Compound, Case, Functional, Remark, Result
free pair of neutral nickel and lead atoms, lowest-energy spin-unrestricted solution found, scalar-relativistic PBE0, unlike r2SCAN's, number of excess majority-spin electrons at a distance of 2.2 Å 2
CH3N(C)CH3 adsorbed on the Al/Ni-terminated NiAl(110) surface, -, r2SCAN+rVV10//rev-vdW-DF2, the same calculation in rev-vdW-DF2 missed its lab check, "formation energy relative to CH4(g), NH3(g) and H2(g) 3.53 eV"
free pair of neutral chromium and arsenic atoms, "lowest state found, E(AB) − E(A) − E(B)", scalar-relativistic LDA, not checked against measurements, interaction potential at an internuclear distance of 1.2 Å 39.42 eV; interaction potential at an internuclear distance of 1.3 Å 24.04 eV; interaction potential at an internuclear distance of 1.4 Å 14.04 eV; interaction potential at an internuclear distance of 1.5 Å 7.380 eV; interaction potential at an internuclear distance of 1.6 Å 3.062 eV; interaction potential at an internuclear distance of 1.8 Å -1.372 eV
the gas-phase dissociative ionization e⁻ + WHF5 → WHF4 + F⁺ + 2 e⁻, -, r2SCAN-D4//ωB97X-D3(BJ), not checked against measurements, thermodynamic threshold energy at 0 K 22.21 eV
appearance of F⁺ from gaseous WF5Cl under electron impact (co-products: WF4Cl + 2 e⁻), -, B2GP-PLYP-D3(BJ)//ωB97X-D3(BJ), not checked against measurements, thermodynamic threshold energy at 0 K 22.07 eV
"breaking of the Si-Ge bond in a cluster model of SiGe, SiH3-GeH3, on reaction with F⁻ in the aqueous phase", "3 additional explicit water molecules, 1 M etchant, associative mechanism", r2SCAN-D4/SMD//B3LYP-D4, "this method missed its lab check; no saddle was found, so a constrained structure stands in for it", "G(TS3, Si-O forming) − G(separated reactants) at 25 °C 67.0 kJ mol⁻¹"
amorphous HfO2 with 6.7 OH per nm², "reaction O-H* + SiPh(OMe)3 → O-SiPh(OMe)2* + MeOH (SiPh(OMe)3 = trimethoxy(phenyl)silane), 1.19 nm² cell", rev-vdW-DF2//r2SCAN+rVV10, r2SCAN+rVV10 missed its lab check on barriers; one patch of a glass that a learned potential made; the saddle covers only part of the step, transition-state energy relative to the separated reactants -0.65 eV
dissociation of CHI⁻ into CH⁻ and I in the gas phase, -, ωB97M-V//ωB97X-D3(BJ), not checked against measurements, dissociation energy at 0 K 3.07 eV